Calculated properties

## ordered Ga$_{0.25}$Al$_{0.75}$P (P$\bar{4}$3m), for T = 300 K
DFT-r2SCAN results
cubic force at classical thermal amplitudes (% of harmonic): 15
4ph percentage of the scattering rate of heat-carrying modes: 6
wave-like tunneling share of κ$_{L}$ in percent: 1

## SrYScTe$_{4}$ (P2/m), for T = 300 K
r2SCAN+rVV10 results
cubic force at classical thermal amplitudes (% of harmonic): 19
4ph percentage of the scattering rate of heat-carrying modes: 6
wave-like tunneling share of κ$_{L}$ in percent: 3

## Co$_{3}$MnO$_{8}$ (R$\bar{3}$m), for T = 600 K
r2SCAN+U+rVV10 results
cubic force at classical thermal amplitudes (% of harmonic): 17
4ph percentage of the scattering rate of heat-carrying modes: 7
wave-like tunneling share of κ$_{L}$ in percent: 3

## MgIn$_{2}$VO$_{6}$ (P1), for T = 600 K
r2SCAN+U results
cubic force at classical thermal amplitudes (% of harmonic): 22
4ph percentage of the scattering rate of heat-carrying modes: 9
wave-like tunneling share of κ$_{L}$ in percent: 16

## CaLaGaO$_{4}$ (Pnma), for T = 300 K
DFT-r2SCAN results
cubic force at classical thermal amplitudes (% of harmonic): 17
4ph percentage of the scattering rate of heat-carrying modes: 3
wave-like tunneling share of κ$_{L}$ in percent: 4

## Mg$_{3}$VO$_{4}$ (P2/c), for T = 300 K
r2SCAN+U results
cubic force at classical thermal amplitudes (% of harmonic): 13
4ph percentage of the scattering rate of heat-carrying modes: 6

## Y$_{2}$NiRhO$_{6}$ (P2$_{1}$/c), for T = 600 K
r2SCAN+U results
cubic force at classical thermal amplitudes (% of harmonic): 22
4ph percentage of the scattering rate of heat-carrying modes: 16
wave-like tunneling share of κ$_{L}$ in percent: 20

## Mg$_{3}$Ti$_{2}$O$_{7}$ (Cmc2$_{1}$), for T = 300 K
DFT-r2SCAN results
cubic force at classical thermal amplitudes (% of harmonic): 14
4ph percentage of the scattering rate of heat-carrying modes: 11
wave-like tunneling share of κ$_{L}$ in percent: 28

## CdGa$_{4}$As$_{4}$S (R3m), for T = 600 K
DFT-r2SCAN results
cubic force at classical thermal amplitudes (% of harmonic): 24
4ph percentage of the scattering rate of heat-carrying modes: 23
wave-like tunneling share of κ$_{L}$ in percent: 2

## TiW$_{3}$ (Fm$\bar{3}$m), for T = 600 K
DFT-r2SCAN results
cubic force at classical thermal amplitudes (% of harmonic): 12
4ph percentage of the scattering rate of heat-carrying modes: 8
wave-like tunneling share of κ$_{L}$ in percent: 0.00

## Nd$_{2}$MoO$_{6}$ (I4$_{1}$/acd), for T = 300 K
DFT-r2SCAN results
cubic force at classical thermal amplitudes (% of harmonic): 14
4ph percentage of the scattering rate of heat-carrying modes: 6
wave-like tunneling share of κ$_{L}$ in percent: 18

## Y$_{3}$AgSiS$_{7}$ (P6$_{3}$), for T = 300 K
DFT-r2SCAN results
cubic force at classical thermal amplitudes (% of harmonic): 17
4ph percentage of the scattering rate of heat-carrying modes: 7
wave-like tunneling share of κ$_{L}$ in percent: 16

## GdZnAsO (P4/nmm), at 300 K
DFT-r2SCAN results
cubic force at classical thermal amplitudes (% of harmonic): 18
4ph percentage of the scattering rate of heat-carrying modes: 8
wave-like tunneling share of κ$_{L}$ in percent: 2

## inverse spinel NiFe$_{2}$O$_{4}$ (Imma), for T = 300 K
r2SCAN+U results
cubic force at classical thermal amplitudes (% of harmonic): 18
4ph percentage of the scattering rate of heat-carrying modes: 4
wave-like tunneling share of κ$_{L}$ in percent: 2

## AlB2-type MgB2 (P6/mmm), at 300 K
DFT-r2SCAN results
cubic force at classical thermal amplitudes (% of harmonic): 14
4ph percentage of the scattering rate of heat-carrying modes: 4
wave-like tunneling share of κ$_{L}$ in percent: 0.00

## Al$_{4}$SiC$_{4}$ (P6$_{3}$mc), for T = 300 K
DFT-r2SCAN results
cubic force at classical thermal amplitudes (% of harmonic): 13
4ph percentage of the scattering rate of heat-carrying modes: 3
wave-like tunneling share of κ$_{L}$ in percent: 1

## BaCrSe$_{2}$F (P2$_{1}$/m), for T = 600 K
DFT-r2SCAN results
cubic force at classical thermal amplitudes (% of harmonic): 27
4ph percentage of the scattering rate of heat-carrying modes: 17
wave-like tunneling share of κ$_{L}$ in percent: 13

## Y2Ag2Te3Se (Cm), at 300 K
r2SCAN+rVV10 results
cubic force at classical thermal amplitudes (% of harmonic): 23
4ph percentage of the scattering rate of heat-carrying modes: 17
wave-like tunneling share of κ$_{L}$ in percent: 25

## Ba$_{3}$In$_{2}$As$_{4}$ (C2/c), for T = 300 K
r2SCAN+rVV10 results
cubic force at classical thermal amplitudes (% of harmonic): 20
4ph percentage of the scattering rate of heat-carrying modes: 10
wave-like tunneling share of κ$_{L}$ in percent: 13

## ZrAsO$_{4}$ (Cm), for T = 600 K
DFT-r2SCAN results
cubic force at classical thermal amplitudes (% of harmonic): 21
4ph percentage of the scattering rate of heat-carrying modes: 25
wave-like tunneling share of κ$_{L}$ in percent: 24

## Co$_{2}$Mn$_{3}$O$_{8}$ (Pmn2$_{1}$), for T = 300 K
r2SCAN+U results
cubic force at classical thermal amplitudes (% of harmonic): 14
4ph percentage of the scattering rate of heat-carrying modes: 4
wave-like tunneling share of κ$_{L}$ in percent: 2

## reedmergnerite (NaSi$_{3}$BO$_{8}$), for T = 300 K
DFT-r2SCAN results
cubic force at classical thermal amplitudes (% of harmonic): 13
4ph percentage of the scattering rate of heat-carrying modes: 15
wave-like tunneling share of κ$_{L}$ in percent: 16

## Dy$_{2}$CdS$_{4}$ (Fd$\bar{3}$m), for T = 600 K
r2SCAN+rVV10 results
cubic force at classical thermal amplitudes (% of harmonic): 29
4ph percentage of the scattering rate of heat-carrying modes: 20
wave-like tunneling share of κ$_{L}$ in percent: 8

## Ba2Cu2HfS5 (C2/m), at 300 K
DFT-r2SCAN results
cubic force at classical thermal amplitudes (% of harmonic): 22
4ph percentage of the scattering rate of heat-carrying modes: 15
wave-like tunneling share of κ$_{L}$ in percent: 9

## CaTeO$_{4}$ (Pbcn), for T = 300 K
DFT-r2SCAN results
cubic force at classical thermal amplitudes (% of harmonic): 13
4ph percentage of the scattering rate of heat-carrying modes: 4
wave-like tunneling share of κ$_{L}$ in percent: 5

## LiHoP$_{4}$O$_{12}$ (C2/c), for T = 600 K
DFT-r2SCAN results
cubic force at classical thermal amplitudes (% of harmonic): 18
4ph percentage of the scattering rate of heat-carrying modes: 22
wave-like tunneling share of κ$_{L}$ in percent: 33

## K$_{6}$CuSi$_{2}$O$_{8}$ (P$\bar{1}$), for T = 300 K
DFT-r2SCAN results
cubic force at classical thermal amplitudes (% of harmonic): 18
4ph percentage of the scattering rate of heat-carrying modes: 13
wave-like tunneling share of κ$_{L}$ in percent: 22

## Y$_{2}$O$_{2}$(CN$_{2}$) (P6$_{3}$/mmc), for T = 300 K
DFT-r2SCAN results
cubic force at classical thermal amplitudes (% of harmonic): 15
4ph percentage of the scattering rate of heat-carrying modes: 15
wave-like tunneling share of κ$_{L}$ in percent: 4

## AgAuTeS$_{3}$ (P2$_{1}$/m), for T = 300 K
DFT-r2SCAN results
cubic force at classical thermal amplitudes (% of harmonic): 19
4ph percentage of the scattering rate of heat-carrying modes: 17
wave-like tunneling share of κ$_{L}$ in percent: 5

## GaAl$_{2}$P$_{3}$ (Cc), for T = 300 K
DFT-r2SCAN results
cubic force at classical thermal amplitudes (% of harmonic): 16
4ph percentage of the scattering rate of heat-carrying modes: 5

## YScSe$_{3}$ (R3), for T = 300 K
r2SCAN+rVV10 results
cubic force at classical thermal amplitudes (% of harmonic): 18
4ph percentage of the scattering rate of heat-carrying modes: 4
wave-like tunneling share of κ$_{L}$ in percent: 5

## double perovskite La$_{2}$FeCrO$_{6}$ (P2$_{1}$/c), for T = 600 K
r2SCAN+U results
cubic force at classical thermal amplitudes (% of harmonic): 19
4ph percentage of the scattering rate of heat-carrying modes: 11
wave-like tunneling share of κ$_{L}$ in percent: 25